Simulation summary

We ran rev-vdW-DF2 on ReAsF [P-6m2] (at p = 0.5 GPa) and found that its N(E) within ~0.2 eV of EF is 0.726 states/eV per atom.
When CuAl [R-3m] is calculated with WC, the N(E) within ~0.2 eV of EF is 0.330 states/eV per atom and the mean carrier speed at the Fermi energy is 9.209 10⁵ m/s.